First-principles data

## α-cristobalite SiO2(101) with 4.9 single silanols per nm², surface O atom (bonded to H and Si, and to Al of the adsorbate; donating an H bond to O; 0.1 Å below the adsorbate-free surface's top heavy atom) beside the adsorbed product of the step O-H* + AlEt3 → O-AlEt2* + C2H6, coverage 0.61 per nm²
PBEsol ΔSCF on r²SCAN+rVV10 geometries results
remark: its lab check passed, but had no case like this; the product may have lower forms
O 1s binding energy (referenced to the vacuum level of the adsorbate-free surface, calibrated to one measured line): 539.50 eV
O 1s BE shift from the substrate signal: 1.56 eV